Simulation summary

According to SevenNet-l3i5 (machine-learned potential), Nb3MoCo2Cu2 [P4mm] (remark: without LO-TO splitting) has a highest Γ-point phonon frequency of 246 cm-1.